Calculated properties

S5 Sr1 Zn4 [R-3m, rhombohedral]; PET-OMAD-S (machine-learned potential); formation energy per atom -0.81 eV per atom
rock-salt CdS [Fm-3m, cubic]; DFT-LDA; formation energy per atom -0.66 eV per atom; vs measured: CdS (hexagonal, P63mc): formation enthalpy -149.4 kJ/mol, or -0.7742 eV/atom (298 K)
ordered Zn0.5Cd0.5Ga2O4 [F-43m, cubic]; r²SCAN; formation energy per atom -1.95 eV per atom
Eu1 Pd1 Si1 [P2_13, cubic]; PBE+U; formation energy per atom -0.76 eV per atom
Ba1 Co1 S4 Sn1 [I-4, tetragonal]; SevenNet-0 (machine-learned potential); formation energy per atom -0.83 eV per atom
O6 Ru1 Sn1 Sr2 [I4/m, tetragonal]; r²SCAN (remark: doubtful: it includes the strain energy of another functional's geometry); formation energy per atom -2.25 eV per atom
In1 N6 Sc5 [C2/m, monoclinic]; DFT-LDA; formation energy per atom -1.99 eV per atom
Al1 N4 Sc2 Y1 [Fmmm, orthorhombic]; GGA-PBEsol; formation energy per atom -1.68 eV per atom